Computed values

* VNi2 on 3C-SiC(001): DFT (r2SCAN) specific interface energy γ$_{i}$ 1.58 J m-2
* YZn$_{3}$/InAlAs$_{2}$ (110) stack: DFT (r2SCAN) specific interface energy γ$_{i}$ 0.18 J m-2
* Re$_{2}$P/Si (110) stack: DFT (r2SCAN) specific interface energy γ$_{i}$ 1.24 J m-2
* YIr/AlN (0001) stack: DFT (r2SCAN) specific interface energy γ$_{i}$ 1.46 J m-2
* LaPd$_{3}$/GaP (110) stack: DFT (r2SCAN) specific interface energy γ$_{i}$ 0.23 J m-2
* HfGe$_{2}$/InAlAs$_{2}$ (110) stack: DFT (r2SCAN) specific interface energy γ$_{i}$ 0.67 J m-2
* Ti$_{3}$Ga/6H-SiC (0001) stack: DFT (r2SCAN) specific interface energy γ$_{i}$ 0.43 J m-2
* Ni$_{2}$In$_{3}$/ZnTe (110) stack: DFT (r2SCAN) specific interface energy γ$_{i}$ 0.79 J m-2